- ordered Na1.5Li0.5TiO3 in C2/m: HSE06, of the electrons alone, at long wavelengths refractive index anisotropy (Δn) 0.290, RI 1.925
- LiN3 in P6/mmm: DFT-r2SCAN mass per unit volume 1.42 g/cm^3, energy relative to competing phases -6 meV per atom, cohesive energy 4.15 eV/atom, density of states at the Fermi energy 0.38 per eV per atom; vs measured: LiN3 (monoclinic, C2/m): density = 1.84 g/cm³